1. rhombohedral TiBaO3, erbium on the titanium site: r²SCAN dNN(Er–O) at q = +1 2.13 angstrom, magnitude of the Er displacement from its lattice site for defect charge +1 0.16 angstrom
2. rutile GeO2 (space group P4_2/mnm, tetragonal), erbium on the germanium site: HSE dNN(Er–O) at q = 0 2.04 angstrom, magnitude of the Er displacement from its lattice site for defect charge 0 0.31 angstrom, dNN(Er–O) at q = -1 2.11 angstrom, magnitude of the Er displacement from its lattice site for defect charge -1 0.02 angstrom